Simulation summary

MgZrIrTl (F-43m, No. 216) / DFT (LDA) / harmonic mean of the directional hole effective masses 0.498 m0
BiSb3Nb4O16 (P1) / DFT-r2SCAN / harmonic mean of the directional hole effective masses 1.675 m0 / highest Γ-point phonon frequency of the simulation cell 899.5 cm⁻¹ / formation energy referenced to the P-1 phases of BiNbO4 and SbNbO4 -2.593 meV/atom
Ca2CdI2Br4 (C2/m, No. 12) / DFT (LDA) / harmonic mean of the directional hole effective masses 0.845 m0 / Voigt–Reuss–Hill shear modulus 9.21 GPa / polycrystalline Young's modulus (Hill) 23.62 GPa / highest Γ-point phonon frequency of the simulation cell 242.3 cm⁻¹ / Poisson's ratio (Hill) 0.282
LiZrIrPb (F-43m, No. 216) / WC / harmonic mean of the directional hole effective masses 0.620 m0
Rb2CaMgAs2 (P-4m2, No. 115) / DFT-PBEsol (remark: doubtful) / harmonic mean of the directional hole effective masses 1.743 m0
LaAuO3 (Ama2, No. 40) / HLE16 / harmonic mean of the directional hole effective masses 2.187 m0
Li2YBiTe4 (P2/m, No. 10) / optB88-vdW / harmonic mean of the directional hole effective masses 0.278 m0
YAuO2 (R-3m, No. 166) / SCAN+rVV10 (remark: doubtful) / harmonic mean of the directional hole effective masses 0.525 m0
CsNaS (P4_2/mmc, No. 131) / GAM / harmonic mean of the directional hole effective masses 2.185 m0 / elastic tensor component C11 20.75 GPa / elastic tensor component C12 20.18 GPa / elastic tensor component C13 8.95 GPa / elastic tensor component C33 31.54 GPa
Ge2As2S5 (P-3m1, No. 164) / DFT (LDA) (remark: doubtful) / harmonic mean of the directional hole effective masses 0.193 m0
Ga2Al2As3Sb (C2, No. 5) / rev-vdW-DF2 / harmonic mean of the directional hole effective masses 0.110 m0 / Voigt–Reuss–Hill shear modulus 36.42 GPa / polycrystalline Young's modulus (Hill) 90.54 GPa / Poisson's ratio (Hill) 0.243 / theoretical Vickers hardness (Hv, empirical model) 5.499 GPa
CaZnAsF (P4/nmm, No. 129) / r2SCAN+rVV10 (remark: doubtful) / harmonic mean of the directional hole effective masses 0.385 m0
RbNaCdS2 (I-4m2) / TPSS / harmonic mean of the directional hole effective masses 0.927 m0
Cs2Cd2OSe2 (C2/m, No. 12) / OFR2 / harmonic mean of the directional hole effective masses 0.701 m0
titanium(IV) nitride (C2/m, No. 12) / DFT-r2SCAN / harmonic mean of the directional hole effective masses 0.527 m0 / Voigt–Reuss–Hill shear modulus 140.9 GPa / polycrystalline Young's modulus (Hill) 349.5 GPa / Poisson's ratio (Hill) 0.240 / isotropic aggregate VP 9.637 km s⁻¹
TiPd2O6 (P-31m, No. 162) / DFT-PBEsol (remark: doubtful) / harmonic mean of the directional hole effective masses 1.133 m0
MgCdZn3Se5 (R3m, No. 160) / SG4 / harmonic mean of the directional hole effective masses 0.325 m0
K3InBr4 (I4/mmm) / MN15-L / harmonic mean of the directional hole effective masses 0.455 m0
CsAuZnTe2 (Cmme, No. 67) / DFT-PBEsol / harmonic mean of the directional hole effective masses 0.489 m0 / Voigt–Reuss–Hill shear modulus 4.96 GPa / polycrystalline Young's modulus (Hill) 13.69 GPa / Poisson's ratio (Hill) 0.380 / isotropic aggregate VP 1.990 km s⁻¹
Fr2AgBiBr2Cl4 (I4/mmm, No. 139) / r2SCAN+D3(BJ)-ATM / harmonic mean of the directional hole effective masses 0.386 m0 / highest Γ-point phonon frequency of the simulation cell 255.0 cm⁻¹
In2Ga2AlP5 (I-4m2) / r2SCAN+rVV10 / harmonic mean of the directional hole effective masses 0.246 m0
BeZn3S4 (P-43m, No. 215) / GLLB-SC / harmonic mean of the directional hole effective masses 0.492 m0
RbLi2As (R-3m, No. 166) / DFT-r2SCAN / harmonic mean of the directional hole effective masses 0.405 m0
Ba4P2IBr (P2/m, No. 10) / rev-vdW-DF2 (remark: doubtful) / harmonic mean of the directional hole effective masses 1.429 m0